We ran hybrid DFT (HSE06) on the aluminum zirconium tin oxide Al2ZrSn4O13 (P2/m, monoclinic) and found that its calculated min. direct gap is 3.08 eV, its calculated E_gap with SO coupling is 3.09 eV, its ρ is 5.86 g/cc and its energy above the lowest-energy combination of other phases is 42 meV per atom.
When the bismuth indium oxide Bi3In5O12 (Ia-3d, cubic) is calculated with r2SCANh, the calculated min. direct gap is 3.69 eV, the calculated E_gap with SO coupling is 3.22 eV, the ρ is 8.04 g/cc and the energy above the lowest-energy combination of other phases is 129 meV per atom.
We ran hybrid DFT (HSE06) on spinel ZnAl2S4 and found that its calculated min. direct gap is 3.47 eV.
We ran HSE06+D3 on Cs2AgCuTeS (P2/m) and found that its calculated min. direct gap is 1.80 eV, its calculated E_gap with SO coupling is 1.60 eV, its ρ is 5.97 g/cc and its energy above the lowest-energy combination of other phases is 85 meV per atom.
When LiBe2BO4 (Pmn21, orthorhombic) is calculated with DFT (r2SCAN), the calculated min. direct gap is 8.76 eV.
When the yttrium iridium oxide YIrO4 (P21/c, monoclinic) is calculated with hybrid DFT (HSE06), the calculated min. direct gap is 1.30 eV.
We ran hybrid DFT (HSE06) on Ti3O3N2 (C2/c, monoclinic) and found that its calculated min. direct gap is 2.38 eV, its ρ is 4.31 g/cc and its energy above the lowest-energy combination of other phases is 110 meV per atom.
We ran hybrid DFT (HSE06) on Ca2Si5N8 (P21, monoclinic) and found that its calculated min. direct gap is 4.71 eV, its ρ is 3.14 g/cc and its energy above the lowest-energy combination of other phases is 29 meV per atom.
When ScOI (P21/c) is calculated with hybrid DFT (HSE06), the calculated min. direct gap is 3.25 eV, the calculated E_gap with SO coupling is 3.07 eV, the ρ is 4.19 g/cc and the energy above the lowest-energy combination of other phases is -11 meV per atom.
We ran hybrid DFT (HSE06) on Ba8O(O2)7 (C2/m, monoclinic) and found that its calculated min. direct gap is 3.84 eV, its ρ is 5.65 g/cc and its energy above the lowest-energy combination of other phases is 1 meV per atom.
When ferberite (FeWO4) (P2/c, monoclinic) is calculated with hybrid DFT (HSE06), the calculated min. direct gap is 2.06 eV.
When Cu2ZnGeO4 (I-42d) is calculated with hybrid DFT (HSE06), the calculated min. direct gap is 2.06 eV, the calculated E_gap with SO coupling is 2.05 eV, the ρ is 4.86 g/cc and the energy above the lowest-energy combination of other phases is 58 meV per atom.
When LiY2CuSe4 (P2/m) is calculated with DFT (r2SCAN), the calculated min. direct gap is 1.65 eV.
We ran hybrid DFT (HSE06) on FrBO2 (Pnma) and found that its calculated min. direct gap is 4.87 eV.
When MgCdTe2 (I-42d) is calculated with hybrid DFT (HSE06), the calculated min. direct gap is 2.45 eV.
When Dion–Jacobson RbLaTa2O7 is calculated with hybrid DFT (HSE06), the calculated min. direct gap is 4.07 eV and the ρ is 6.84 g/cc.
When Ca3Al2Hf2SiO12 (I-42d, tetragonal) is calculated with hybrid DFT (HSE06), the calculated min. direct gap is 6.43 eV.
We ran r2SCANh on KBaCeTaO6 (F-43m, cubic) and found that its calculated min. direct gap is 3.40 eV, its calculated E_gap with SO coupling is 3.32 eV, its ρ is 6.55 g/cc and its energy above the lowest-energy combination of other phases is 14 meV per atom.
When HgC12F23 (P-1, triclinic) is calculated with hybrid DFT (HSE06), the calculated min. direct gap is 4.39 eV and the calculated E_gap with SO coupling is 4.37 eV.
We ran hybrid DFT (HSE06) on the hafnium palladium germanide HfPdGe (F-43m, cubic) and found that its calculated min. direct gap is 2.02 eV and its calculated E_gap with SO coupling is 0.79 eV.
We ran hybrid DFT (HSE06) on MgGe2O5 (Cmcm, orthorhombic) and found that its calculated min. direct gap is 4.57 eV, its ρ is 4.92 g/cc and its energy above the lowest-energy combination of other phases is 83 meV per atom.
When the barium magnesium sulfide Ba2MgS3 (Pnma, orthorhombic) is calculated with HSEsol, the calculated min. direct gap is 3.08 eV, the calculated E_gap with SO coupling is 3.05 eV, the ρ is 4.09 g/cc and the energy above the lowest-energy combination of other phases is 3 meV per atom.
We ran hybrid DFT (HSE06) on the barium strontium tantalum oxide BaSrTa2O7 (Immm, orthorhombic) and found that its calculated min. direct gap is 4.21 eV and its calculated E_gap with SO coupling is 3.74 eV.
We ran hybrid DFT (HSE06) on Na2LiGe3Se2S4 (P-1, triclinic) and found that its calculated min. direct gap is 2.73 eV, its calculated E_gap with SO coupling is 2.66 eV, its ρ is 3.09 g/cc and its energy above the lowest-energy combination of other phases is 8 meV per atom.